{"formula": "B4N3P", "sg": "Cm", "case": "(010) facet, slab thickness = 6.8 Å", "xc": "DFT-PBE", "surface energy [J/m2]": 1.0}
{"formula": "Al3ZnC3", "sg": "R3m", "case": "(11-20) facet, slab thickness = 6.8 Å", "xc": "PET-OMat-S (machine-learned potential)", "surface energy [J/m2]": 1.7}
{"formula": "tantalum arsenide", "sg": "I41md", "case": "(110) facet, slab thickness = 7.3 Å", "xc": "PET-OMat-S (machine-learned potential)", "surface energy [J/m2]": 1.9}
{"formula": "δ-WN", "sg": "P-6m2", "case": "(11-20) surface, 7.2 Å film", "xc": "DFT-PBE", "surface energy [J/m2]": 1.8}
{"formula": "trigonal yttrium oxyfluoride", "case": "(0001) facet, slab thickness = 18.8 Å", "xc": "PET-OMAD-S (machine-learned potential)", "surface energy [J/m2]": 1.1}
{"formula": "2H-BaMnO3", "sg": "P63/mmc", "case": "(11-20) surface, 5.8 Å film", "xc": "DFT-PBEsol", "remark": "not the ground state; doubtful: it includes the strain energy of another functional's geometry", "surface energy [J/m2]": 0.9}
{"formula": "rhodium", "case": "(311) facet, slab thickness = 17.1 Å", "xc": "PET-OMAD-S (machine-learned potential)", "surface energy [J/m2]": 2.7}
{"formula": "Al3Ga3As2PSb3", "sg": "P31m", "case": "(10-10) facet, slab thickness = 6.3 Å", "xc": "PBE+D3", "remark": "doubtful: it includes the strain energy of another functional's geometry", "surface energy [J/m2]": 0.7}
{"formula": "O3-RhNaO2", "case": "(11-20) facet, slab thickness = 9.4 Å", "xc": "SevenNet-0+D3(BJ) (machine-learned potential)", "surface energy [J/m2]": 1.5}
{"formula": "orthorhombic calcium fluoride", "case": "(010) facet, slab thickness = 3.6 Å", "expt.": "CaF2 (fluorite, Fm-3m): surface energy = 0.45 J/m² (controlled cleavage)", "xc": "SevenNet-l3i5 (machine-learned potential)", "surface energy [J/m2]": 0.3}
{"formula": "La3Sc", "sg": "Imm2", "case": "(100) surface, 9.0 Å film", "xc": "DFT-r2SCAN", "remark": "doubtful: it includes the strain energy of another functional's geometry", "surface energy [J/m2]": 0.8}
{"formula": "TiGeO4", "sg": "Cmmm", "case": "(010) facet, slab thickness = 9.6 Å", "xc": "rigid-ion Morse (force field)", "surface energy [J/m2]": 1.8}
{"formula": "B11 CuTi", "case": "(100) facet, slab thickness = 9.4 Å", "xc": "DFT-r2SCAN", "remark": "doubtful: it includes the strain energy of another functional's geometry", "surface energy [J/m2]": 2.3}
{"formula": "Al5Cu4Au", "sg": "Cm", "case": "(010) facet, slab thickness = 6.2 Å", "xc": "DFT-PBEsol", "surface energy [J/m2]": 1.4}
{"formula": "mercury telluride", "sg": "I-4m2", "case": "(100) facet, slab thickness = 11.8 Å", "xc": "DFT (LDA)", "remark": "doubtful: it includes the strain energy of another functional's geometry", "surface energy [J/m2]": 0.3}
{"formula": "orthorhombic TiNiSi", "sg": "Pnma", "case": "(001) surface, 10.5 Å film", "xc": "MACE-MPA-0 (machine-learned potential)", "surface energy [J/m2]": 2.5}